Computed values

According to r2SCAN, AlAuFe₂ (P4mm, #99) has a m(Au) of 0.04 Bohr magnetons and a m(Al) of -0.07 Bohr magnetons.
At the HSE06 level, MgTl₂GeSe₄ (I4̄2m, #121) shows a computed band-gap energy of 1.03 eV.
According to r2SCAN+rVV10 shifted to the HSE06 gap, Ac₂YTl₃S₆ (C2/m, #12) has a refractive index at 589 nm for light polarized along a of 2.66, a real part of the refractive index for E ∥ b at 589 nm of 2.66 and a n(589 nm, E ⊥ ab) of 2.70.
At the r2SCAN level, AlInZnO₄ (Cmcm, #63) shows a m_e* of 0.29 m_0.
At the r2SCAN level, zirconium pyroarsenate (ZrAs₂O₇) (Pnnm, #58) shows an electron density-of-states effective mass of 0.52 m_0, an effective density of states in the conduction band at 300 K of 9.5e+18 cm^-3, an energy separation to the next conduction band of 0.44 eV, a hole effective mass of 3.1 m_0, a m*_DOS,h of 4.0 m_0 and a N_V (300 K) of 2e+20 cm^-3.
At the r2SCAN level, PtNiY₂C (P4/mmm, #123) shows an electron occupation of the 4d subshell per yttrium atom of 2.0, a mean energy of the filled yttrium 4d states measured from the Fermi level of -2.89 eV, an electron occupation of the 3d subshell per nickel atom of 8.7, a mean energy of the filled nickel 3d states measured from the Fermi level of -2.52 eV, an electron occupation of the 5d subshell per platinum atom of 9.1 and a mean energy of the filled platinum 5d states measured from the Fermi level of -3.15 eV.
At the r2SCAN level, Ca4GaNbO8 (P21/c) shows an electron occupation of the 2p subshell per oxygen atom of 5.1 and an O 2p-band center vs. VBM (occupied states) of -1.60 eV.
According to r2SCAN, CrMg₂CaN₄ (Pmn2₁, #31) has an electron effective mass m_e* along the c direction of 1.9 m_0, an electron effective mass along [100] of 2.0 m_0 and an effective electron mass in the b direction of 24 m_0.
According to r2SCAN+rVV10, TaAgSrS₄ (P2₁/m, #11) has a nearest-neighbour Ta–S distance of 2.27 Å, a nearest-neighbour Ag–S distance of 2.55 Å and a nearest-neighbour Sr–S distance of 2.95 Å.
At the r2SCAN+rVV10 level, C20H8F12N2O8Ru2 (P-1) shows an electron density-of-states effective mass of 6.0 m_0, an effective density of states in the conduction band at 300 K of 3.7e+20 cm^-3, a spacing of the two lowest conduction bands in the spin channel of the CBM of 0.19 eV, a m*_DOS,h of 16 m_0, a N_V (300 K) of 1.6e+21 cm^-3 and a splitting between the top valence band and the next same-spin band of 0.46 eV.
According to r2SCAN, IrNi₅ (C2/m, #12) has a minimum Ni–Ni interatomic distance of 2.47 Å and a nearest-neighbour Ni–Ir distance of 2.52 Å.
According to HSE06, RaYbF5 (C2/c) has a computed band-gap energy of 6.46 eV.
At the r2SCAN level, YRhCuAu (Pmmm) shows an E_form of -0.55 eV per atom.
According to r2SCAN, AlNi₄Sc₂Ge₃ (P4̄m2, #115) has a scandium 3d density of states at the Fermi energy per eV per scandium atom of 0.73, a nickel 3d density of states at the Fermi energy per eV per nickel atom of 0.53, an aluminum 3p density of states at the Fermi energy per eV per aluminum atom of 0.28, a germanium 4s density of states at the Fermi energy per eV per germanium atom of 0.023 and a germanium 4p density of states at the Fermi energy per eV per germanium atom of 0.34.
At the r2SCAN level, Mo2Rh9Cu (P4/mmm) shows a computed band-gap energy of 0.00 eV.
At the r2SCAN+rVV10 level, C₃₆H₁₆N₄O₂ (P1̄, #2) shows a mean C Bader volume of 9.5 Å3, a mean H Bader volume of 6.3 Å3, a mean O Bader volume of 18.4 Å3 and a mean N Bader volume of 13.6 Å3.
At the r2SCAN level, V₂LaGe₂ (I4/mmm, #139) shows a cell volume per atom of 19.4 Å³/atom.
According to r2SCAN, CuLiSe (Pnma, #62) has a cell volume per atom of 15.6 Å³/atom.
At the r2SCAN+U level, spinel magnesium manganese(III) oxide (I4₁/amd, #141) shows a m_e* of 1.20 m_0.
At the r2SCAN level, Ru₄MnHf₅ (P4/mmm, #123) shows a density of states at the Fermi level of 0.31 per eV per atom.
According to r2SCAN, HfZr2Rh5 (Pbam) has a L* (CIELAB colour) of 78, a colour parameter a* of 2, a colour coordinate b* of 2 and a C* (CIELAB color) of 3.
At the r2SCAN level, Ga₂RuLa (P2₁/m, #11) shows a density of states at the Fermi level of 0.40 per eV per atom.
According to r2SCAN+rVV10, UTlSeS₂ (Pmmn, #59) has an electron effective mass along [100] of 0.71 m_0, an electron effective mass m_e* along the c direction of 1.6 m_0 and an effective electron mass in the b direction of 4.3 m_0.
According to r2SCAN, Pt3Bi2Sb (Cmcm) has an electron occupation of the 5s subshell per antimony atom of 1.7, a mean energy of the filled antimony 5s states measured from the Fermi level of -9.83 eV, an electron occupation of the 5p subshell per antimony atom of 3.1 and a mean energy of the filled antimony 5p states measured from the Fermi level of -4.29 eV.